- PtGaSi (F-43m): PBEsol density of states within about 0.4 eV of the Fermi energy 0.320 states/eV per atom
- TiSn2TaSe8 (P2/m): LDA density of states within about 0.4 eV of the Fermi energy 0.384 states/eV per atom
- Gd4Sb3 (I-43d): SOGGA density of states within about 0.4 eV of the Fermi energy 2.611 states/eV per atom, spin polarization around the Fermi energy -72.68 %, largest atomic spin magnetic moment 6.963 μ_B
- La3Al2 (P4/mbm), gallium at the aluminum position, Ga doping level: 12.5%: r2SCAN+D3(BJ)+SOC density of states within about 0.4 eV of the Fermi energy 1.081 states/eV per atom
- Ca3Pt7Cu2 (C2/m), neutral Cu-on-Pt antisite (6-fold site), 36-atom cell: optB88-vdW density of states within about 0.4 eV of the Fermi energy 0.505 states/eV per atom
- Sr2Pd4Zn3In (P-4m2), neutral strontium vacancy defect, 30-atom host supercell: r2SCAN density of states within about 0.4 eV of the Fermi energy 0.352 states/eV per atom
- PtIn5 (Fmmm), tin at the indium position (site 2 of 3), 1 of 20 replaced: OFR2 density of states within about 0.4 eV of the Fermi energy 0.279 states/eV per atom
- MgHf4Zr5 (P4/mmm), neutral nitrogen interstitial, 40-atom host supercell: r2SCAN density of states within about 0.4 eV of the Fermi energy 1.117 states/eV per atom
- Hf2TaMoSi2 (Pmc21), Zr substituting for Ta, 1 in 4: HSE06 density of states within about 0.4 eV of the Fermi energy 0.261 states/eV per atom
- YOs2Si2 (I4/mmm): r2SCAN+SOC density of states within about 0.4 eV of the Fermi energy 0.528 states/eV per atom
- CoAlSi (F-43m), neutral Co-on-Al antisite, 24-atom cell: r2SCAN density of states within about 0.4 eV of the Fermi energy 0.562 states/eV per atom
- Ba4As (Pm-3m), germanium at the arsenic position, Ge doping level: 25%: HSE06 (remark: doubtful) density of states within about 0.4 eV of the Fermi energy 0.862 states/eV per atom
- ordered NbMoS1.5Se2.5 (P3m1): GFN1-xTB (tight binding) (remark: doubtful: it relaxed to a cell whose proportions differ from the given one's by over 8%) density of states within about 0.4 eV of the Fermi energy 0.584 states/eV per atom
- TiNi5Si (P4/mmm), neutral nickel vacancy defect (11-fold site), 28-atom host supercell: PBEsol density of states within about 0.4 eV of the Fermi energy 0.378 states/eV per atom
- PuH3 (P63/mmc), Hf substituting for Pu, 1 in 6: LDA density of states within about 0.4 eV of the Fermi energy 1.159 states/eV per atom, spin polarization around the Fermi energy 93.17 %, total spin magnetic moment of the cell 25.07 μ_B, largest atomic spin magnetic moment 3.997 μ_B
- D03 Fe3Ge, chromium at the germanium position, 1 of 8 replaced: r2SCAN (remark: doubtful) density of states within about 0.4 eV of the Fermi energy 0.755 states/eV per atom, spin polarization around the Fermi energy -53.24 %, total spin magnetic moment of the cell 55.53 μ_B, largest atomic spin magnetic moment 2.773 μ_B
- Nb2MoRu (P4/mmm), neutral ruthenium vacancy defect, 32-atom host supercell: PBEsol density of states within about 0.4 eV of the Fermi energy 0.571 states/eV per atom
- TaRuPtPd (Pmmm): r2SCAN density of states within about 0.4 eV of the Fermi energy 0.560 states/eV per atom
- MgLa2Sn8 (P4/mmm), neutral H interstitial, 33-atom cell: optB88-vdW density of states within about 0.4 eV of the Fermi energy 0.522 states/eV per atom
- MnCo5Al4 (P4/mmm): r2SCAN+rVV10 density of states within about 0.4 eV of the Fermi energy 0.406 states/eV per atom, spin polarization around the Fermi energy 26.77 %, largest atomic spin magnetic moment 3.215 μ_B
- TiNi2Te3 (P2_1/m), zirconium at the titanium position, 1 of 4 replaced: HSE06 density of states within about 0.4 eV of the Fermi energy 0.521 states/eV per atom
- Pt5Se8Te2 (P-3m1), neutral Se-on-Pt antisite (site 2 of 3), 45-atom cell: HSE06+D3(BJ) density of states within about 0.4 eV of the Fermi energy 0.195 states/eV per atom
- Sr6Zn5Al (Cmmm), barium at the strontium position (8-fold site), Ba doping level: 8.33%: r2SCAN density of states within about 0.4 eV of the Fermi energy 0.672 states/eV per atom
- Ta2WMoSe8 (P1), Sb substituting for Se (site 7 of 8), 1 in 16: optB88-vdW (remark: doubtful: the cells may differ in a second way, such as a distortion that only some of them made, so their differences needn't come from the stated change) density of states within about 0.4 eV of the Fermi energy 0.504 states/eV per atom
- Hf3Ta2NbN6 (P3m1), neutral niobium-on-hafnium antisite (site 2 of 3), 48-atom host supercell: r2SCAN density of states within about 0.4 eV of the Fermi energy 0.282 states/eV per atom
- La3Rh18Ga2Si10 (C2), middle pair: PBEsol density of states within about 0.4 eV of the Fermi energy 0.385 states/eV per atom, E(pair) − E(isolated defects) 0.007 eV
- NiBi2 (Pa-3): HISS density of states within about 0.4 eV of the Fermi energy 0.374 states/eV per atom
- CaY2ZrP4 (P2/m), titanium at the yttrium position (site 2 of 2), 1 of 8 replaced: r2SCAN density of states within about 0.4 eV of the Fermi energy 0.148 states/eV per atom
- Ca2Au8Sn (P-1), platinum at the gold position (site 4 of 4), 1 of 24 replaced: r2SCAN density of states within about 0.4 eV of the Fermi energy 0.323 states/eV per atom
- ordered TiW0.5Mo0.5S4 (Pmm2), neutral sulfur vacancy defect (next to 2 Ti and 1 W), 24-atom host supercell: r2SCAN+D3(BJ) density of states within about 0.4 eV of the Fermi energy 0.414 states/eV per atom
- ScCu8Sn3 (P3m1), neutral copper-on-tin antisite (next to 12 Cu, 1 Sc and 3 Sn), 36-atom host supercell: HSE06 density of states within about 0.4 eV of the Fermi energy 0.260 states/eV per atom
- TaMoS3Se (R3m), arsenic at the selenium position, 1 of 4 replaced: OFR2 density of states within about 0.4 eV of the Fermi energy 0.558 states/eV per atom